DFT results

crystal & space group & system & method & remark & result \\
\hline
quartz-type GeO2 & - & F replacing O, charge 0, spin 1/2, about C1 symmetry, nucleus: O with 2 Ge at 1.73 to 1.74 Å, 4.14 Å from the atom with the most spin & hybrid DFT (HSE06) & this charge is never the stable one & isotropic ¹⁷O hyperfine coupling a -4.14 MHz; axial ¹⁷O hyperfine coupling b (A∥ = a + 2b) -1.13 MHz; quadrupole coupling eQVzz/h of ¹⁷O -7.19 MHz; field-gradient asymmetry η 0.71; net spin on the atom (in its Voronoi cell) 0.006 electrons; net p spin on the atom (in its PAW sphere) 0.005 electrons \\
initially bare Mo(110), after adsorbing 1.2 S per nm² & - & 0.84 nm² cell & r2SCAN+rVV10 & - & mean Bader charge before the modification (surface Mo bonded to 1 S of the added atoms) -0.07 e; mean Bader charge after the modification (surface Mo bonded to 1 S of the added atoms) 0.15 e; mean length of the intact back bonds to Mo before the modification (surface Mo bonded to 1 S of the added atoms) 2.695 Å; mean length of the intact back bonds to Mo after the modification (surface Mo bonded to 1 S of the added atoms) 2.716 Å \\
reaction Ru(C6H6)* → Ru(cyclo[CCHCHCHCHCH])* + H* on Al-terminated RuAl(100) & - & - & optB88-vdW//rev-vdW-DF2 & the same calculation in rev-vdW-DF2 missed its lab check & activation barrier from the adsorbed reactant 2.23 eV \\
MoSi2 & I4/mmm & interstitial F & LAK + defect scattering theory & not checked against measurements; only the initial slope, as a whole at.% may add far less; may not be converged with the cell's size & residual resistivity in the dilute limit (averaged over directions) 34.5 μΩ cm per at.% \\